DFT results

compound & space group & functional & formation energy per atom [eV per atom] \\
\hline
Fe3CoNi & Fmm2 & PET-OMat-S (machine-learned potential) & 0.0 \\
orthorhombic CdZn3S4 & Amm2, #38 & PBEsol & -0.7 \\
trigonal SnGeSi4 & P3m1, #156 & PBE & 0.1 \\
trigonal Ta4WZrC6 & P3m1, #156 & PBE & -0.6 \\